rhombohedral ScInGe2Sb2Te8 (R3m) | rev-vdW-DF2 | volume: 30.1 Å³ per atom
phenacite-type germanium nitride, neutral Ge vacancy defect, 28-site supercell, μ_Ge at the Ge-rich limit | GGA-PBEsol | formation energy E_f: 9.44 eV
rocksalt hafnium nitride | GGA-PBEsol | bulk modulus: 294 GPa; vs lab value: bulk modulus 306 GPa (rock salt)
hexagonal TaWS2Se2 (P-6m2), neutral W vacancy defect, supercell of 24 atoms | vdW-DF-C09 | density of states within about 0.4 eV of the Fermi energy: 0.697 states/eV per atom
rutile VO2 (P42/mnm) | GGA-PBE | density of states within about 0.2 eV of the Fermi energy: 0.513 states/eV per atom | spin polarization around the Fermi energy: 96.64 % | largest local magnetic moment (spin contribution): 1.051 μ_B
rhombohedral GeSi2N4 (R3m), neutral Si vacancy defect (4-fold site), 28-atom supercell, referenced to the pure elements | GGA-PBE | formation energy E_f: 9.31 eV
monoclinic NaH3SeO5 (Cc) | GGA-PBEsol | static dielectric constant: 5.7
tetragonal LaCuSbO (P4/nmm), (100) surface plane, 8.2 Å thick film | PBE+D3(BJ) (remark: doubtful: it includes the strain energy of another functional's geometry) | surface energy γ: 0.91 J m-2